{"compound": "Si–N bond-breaking reaction of the SiCN model cluster Si(CH2SiH3)(OH)2-NHSiH3 with HF and HCl in water", "system": "3 additional explicit water molecules, 1 M preassociated etchant, associative pathway", "method": "r2SCAN-D4/SMD//B3LYP-D4", "remark": "this method missed its lab check; the change with temperature is unreliable; ωB97M-V's Si-N barriers are far below those from measured etch rates", "decadic logarithm of the Eyring–Polanyi rate per bond in s⁻¹ at 80 °C with the pre-formed etchant complex at 1 mol dm⁻³": 7.5}
{"compound": "amorphous multicomponent oxide with In, Ga and Zn cations in a mole ratio of 2:1:2", "system": "H atom (neighbours In at 1.77 Å (which has 4 O), Zn at 1.97 Å (4 O), In at 2.36 Å (4 O); nearest O at 2.45 and 2.62 Å) at an O vacancy with one H 2.2 Å away (charge -1; as H on metal; the missing O was bonded to 3 In and 1 Ga; the metals nearest to the vacant site are Ga at 1.6 Å, In at 2.2 Å, In at 2.5 Å, In at 2.5 Å and Ga at 3.4 Å)", "method": "r²SCAN", "remark": "such values missed their lab check, which had only other elements; a learned potential made the glass; it may ionize in a larger cell; metals trap two of the electrons, and in HSE06 such forms are almost never as stable as charge +1", "²H quadrupole coupling constant C_Q [MHz]": 0.052, "electric field gradient asymmetry parameter": 0.38}
{"compound": "zinc-blende BN", "system": "Pd at the B position", "method": "DD-RSH-CAM", "nearest-neighbour Pd–N distance, charge state +2 [Å]": 1.85, "displacement of Pd from the lattice site in charge state +2 [Å]": 0.06, "nearest-neighbour Pd–N distance, charge state +1 [Å]": 1.85, "displacement of Pd from the lattice site in charge state +1 [Å]": 0.01, "nearest-neighbour Pd–N distance, charge state 0 [Å]": 1.89, "displacement of Pd from the lattice site in charge state 0 [Å]": 0.01}
{"compound": "Ge–O bond cleavage in Ge(OH)3-OGe(OH)3 (a cluster model of GeO2) by HF in aqueous solution", "system": "associative pathway, 6 additional explicit waters, etchant concentration 1 mol/L", "method": "LC-ωPBE-D3(BJ)/SMD//B3LYP-D4", "remark": "this method missed its lab check", "overall free-energy barrier ΔG‡ (25 °C, largest climb from the reactants or any earlier minimum) [kJ mol⁻¹]": 24.5, "per-bond log10 TST rate (rate in s⁻¹) for 1 M etchant at T = 25 °C": 8.5}
{"compound": "amorphous Al2SiO5", "system": "reaction Al-O + HBr → Al-Br + H-O of one molecule with one Al-O bond, at one 2.09 Å bond picked for a low transition state, with the attacked Al bonded to 5 O, and the leaving O to 1 Si and 2 Al at angles of 92° and 132° to the bond", "method": "r2SCAN+rVV10", "remark": "not checked against measurements; a learned potential made the glass; the search is unsure in glasses with a metal", "ΔE(free molecule + empty glass → pre-reaction complex) [eV]": -0.62}
{"compound": "sixfold-coordinated site on the α-AlF3 (01-12) surface", "system": "ligand transfer F* + HCl → Cl* + HF, which hands Cl to a top Al atom (originally bonded to 6 F), periodic surface cell, 1.92 nm² in area", "method": "rev-vdW-DF2//r2SCAN+rVV10", "remark": "r2SCAN+rVV10 missed its lab check on barriers; a higher saddle may lie on the way; a lower path may exist; a more strongly bound state lies off this path; the barrier may be largely the molecule's release from another site; the saddle may be that of another motion", "overall activation barrier including product desorption (maximum energy increase from any state to a subsequent one) [eV]": 1.29}
{"compound": "HfO2", "space_group": "Pca21", "system": "Si on Hf's site next to Zr on Hf's site, charge +1, spin 1/2, about C1 symmetry", "method": "r2SCAN on HSE06 geometries", "remark": "the electron may be partly the host's own", "combined contribution of all hafnium atoms to the net spin magnetisation [electrons]": -0.01, "combined contribution of all oxygen atoms to the net spin magnetisation [electrons]": 1.02, "combined contribution of all silicon atoms to the net spin magnetisation [electrons]": -0.01, "combined contribution of all zirconium atoms to the net spin magnetisation [electrons]": 0.00}
{"compound": "NiCl2* + H* → NiCl* + HCl* on Ni(111)", "method": "r2SCAN+rVV10//rev-vdW-DF2", "remark": "the same calculation in rev-vdW-DF2 missed its lab check; the saddle is only one stage's, and another may be higher; DFT didn't follow the whole path", "activation energy relative to the separately adsorbed reactants [eV]": 2.10}
{"compound": "Zn2SnO4 (P4122) with Ti on 6.25% of the Sn sites (7.7×10²⁰ cm⁻³)", "system": "periodic array of neutral dopants, at the undoped r2SCAN lattice, no spin-orbit coupling", "method": "LAK on r2SCAN geometries", "remark": "not checked against measurements", "mean energy of the lowest Ti d level in the conduction band above the valence band edge [eV]": 3.65, "onset of the lowest Ti d-derived states in the conduction band above the valence band maximum [eV]": 3.48, "E_top of the lowest Ti d level in the CB above Ev [eV]": 3.78, "occupancy of the lowest Ti d level in the conduction band [%]": 0.0, "Ti weight of the lowest Ti d level in the conduction band [%]": 77}
{"compound": "Ta(CH3OH)(CH3O)3N* dissociation into Ta(CH3O)3N* + CH3OH* on the nitrogen-terminated (10-11) surface of ε-TaN", "method": "optB88-vdW//rev-vdW-DF2", "remark": "this method puts whole depositions too far uphill", "reaction energy with each species adsorbed separately [eV]": -0.72}
{"compound": "diffusion of the pair of substitutional Cu and a vacancy on Ti sites along the Σ3 (112)[1-10] symmetric tilt grain boundary in rock-salt TiN", "method": "RPBE", "remark": "not checked against measurements", "E_segr vs the same defect in bulk TiN (<0 = bound) [eV]": -1.68}
{"compound": "HfZrO4", "space_group": "Pc", "system": "Al on Zr's site next to Y on Zr's site, polar orthorhombic phase, Hf and Zr in alternate (001) planes, charge -1, spin 1/2, about C1 symmetry, nucleus: Al with 6 O at 1.91 to 2.01 Å, part of the defect, 1.91 Å from the atom with the most spin", "method": "HSE06", "remark": "this charge is never the stable one", "quadrupole coupling constant CQ(²⁷Al) [MHz]": -3.99, "asymmetry parameter η": 0.73, "N↑ − N↓ in the atom's Voronoi cell [electrons]": -0.010, "s-projected spin magnetization within the atom's PAW sphere [electrons]": -0.003, "l = 1 component of the spin population in the atom's PAW sphere [electrons]": -0.005, "d contribution to the site's PAW-sphere spin magnetisation [electrons]": -0.001}
{"compound": "the reaction Mo(C6H6)2* → Mo(cyclo[CCHCHCHCHCH])(C6H6)* + H* on Si-terminated tetragonal MoSi2(112) precovered with 1.2 C6H6 per nm²", "system": "1.65 nm² cell", "method": "rev-vdW-DF2", "remark": "this method missed its lab check on clean surfaces' barriers; an adsorbed state may be short-lived", "activation barrier relative to the adsorbed reactant [eV]": 1.15}
{"compound": "amorphous multicomponent oxide with In, Ga and Zn cations in a mole ratio of 1:4:1", "system": "O atom (neighbours Ga at 1.84 Å (which has 4 O), Zn at 1.99 Å (4 O), In at 2.11 Å (6 O); 2.58 Å from the defect) at an O vacancy (charge 0; the missing O was bonded to 2 Ga and 1 Zn; nearest metals Ga at 1.5 Å, Ga at 1.6 Å, Zn at 2.2 Å, Zn at 3.6 Å and Zn at 3.6 Å)", "method": "HSE06 ΔSCF on r2SCAN geometries", "remark": "not checked against measurements; a learned potential made the glass", "ΔEB(O 1s) with respect to the pristine-film O average [eV]": -0.34}
{"compound": "single W adatom on Au(111) with both in-plane lattice constants reduced by 3%", "method": "transition-state theory on RPBE with r2SCAN+rVV10's prefactor", "remark": "not checked against measurements; the adatom is metastable, as it's lower once it enters or rearranges the surface", "hopping rate per path in the easiest direction at 25 °C [s⁻¹]": 1.1e+10, "hopping rate per path in the easiest direction at 100 °C [s⁻¹]": 3.1e+10}
{"compound": "intermetallic Ni3Al", "space_group": "Pm-3m, cubic", "system": "L1_2 structure, uniaxial tension along [100], all other stress components relaxed", "method": "RPBE", "true tensile stress at 1% strain [GPa]": 1.33, "true tensile stress at 2.5% strain [GPa]": 3.33, "true tensile stress at 5% strain [GPa]": 7.00, "true tensile stress at 7.5% strain [GPa]": 10.6, "true tensile stress at 10% strain [GPa]": 14.2}
{"compound": "a-InZnO (In:Zn = 5:1)", "system": "O atom (bonded to 3 In; 3.11 Å from the defect) at an O vacancy holding two H (charge 0; as two H on metals; the missing O was bonded to 2 In and 1 Zn; nearest metals Zn at 1.9 Å, In at 2.2 Å, In at 2.4 Å, Zn at 3.2 Å and In at 3.4 Å)", "method": "LAK on r2SCAN geometries", "remark": "such values missed their lab check; a learned potential made the glass; the structure isn't a minimum in HSE06", "¹⁷O quadrupolar coupling constant C_Q [MHz]": 3.76}
{"compound": "Si2CN4", "space_group": "Aea2", "system": "interstitial W", "method": "G₀W₀@r2SCAN + r2SCAN relaxation energies", "remark": "a lower state may be missing; spin-orbit coupling matters here, and is left out; less sure for a partly filled d or f shell; an unsure finite-size correction; the carriers may be the host's own; a charge may not be stable; the host's gap may be too narrow; not converged with the cell's size; not checked against measurements", "(2+/3+) triple donor level above the valence band [eV]": 0.78, "(3-/-) transition level above the valence band [eV]": 5.68}
{"compound": "monoclinic ZrO2", "system": "complex formed by Cl at the O position and an O monovacancy, charge +1, on the O site with 3 Zr at 2.05 to 2.16 Å, atom: O with 4 Zr at 2.06 to 2.31 Å, 4.4 Å from the defect", "method": "PBEsol ΔSCF on r2SCAN geometries", "remark": "such values missed their lab check", "O 1s binding energy shift with respect to the corresponding site in the pristine bulk [eV]": 0.51, "ΔEB(O 1s) relative to the perfect-crystal O site average [eV]": 0.73}
{"compound": "bare iridium (111) substrate", "system": "band of the antisymmetric Mo-O stretch of O bonded to Ir and Mo (one mode per cell) at the reacting site after the step MoO2Cl2 → MoO2Cl* + Cl*, computational cell 1.0 nm² in area", "method": "GGA-PBEsol", "remark": "not checked against measurements; the product may have lower forms", "integrated IR absorption intensity per cell, polarised along the surface normal [km/mol]": 0.0}
{"compound": "α-Al2O3", "space_group": "R-3c, rhombohedral", "system": "complex formed by C at the O position and C at the O position, charge +1, spin 1/2, about C1 symmetry, nucleus: Al with 5 O at 1.86 to 1.98 Å and 1 C at 2.04 Å, 2.04 Å from the atom with the most spin", "method": "DD-PBE0 on HSE06 geometries", "remark": "the isotropic part lacks core polarization", "²⁷Al Fermi contact coupling A_iso [MHz]": 67.9, "axial part b of the aluminum-27 hyperfine interaction (A∥ = A_iso + 2b) [MHz]": 5.57}
{"compound": "Ga2O3 with an amorphous structure", "system": "reaction Ga-O + H2 → Ga-H + H-O of one molecule with one Ga-O bond, at the bond with the most stable TS found", "method": "r2SCAN on r2SCAN+rVV10 geometries", "remark": "barely checked against measurements; a learned potential made the glass; probably about 0.2 eV too low, to judge by coupled cluster on molecules; the search is unsure in glasses with a metal; reducing the cations instead may be far more favourable", "activation energy Ea from the lowest-energy pre-reaction state at the bond [eV]": 0.28}
{"compound": "a-InGaO (In:Ga = 1:2)", "system": "O atom (bonded to 1 In and 2 Ga; 2.88 Å from the defect) at interstitial H (charge -1; as H on metal; nearest metals Ga at 1.7 Å, In at 2.1 Å, Ga at 2.5 Å, Ga at 3.1 Å and Ga at 3.4 Å)", "method": "HSE06 on r2SCAN geometries", "remark": "such values missed their lab check; a learned potential made the glass; usually not the lowest form at this charge", "¹⁷O quadrupolar coupling constant C_Q [MHz]": 5.62}
{"compound": "amorphous multicomponent oxide with In, Ga and Zn cations in a mole ratio of 2:1:3", "system": "O atom (bonded to 1 In, 1 Ga and 2 Zn at 1.84 to 2.25 Å), pristine, quenched model 6", "method": "r²SCAN", "remark": "such values missed their lab check; a learned potential made the glass; the sign means little, as η is near 1", "¹⁷O quadrupolar coupling constant C_Q [MHz]": 2.07, "electric field gradient asymmetry parameter": 0.94}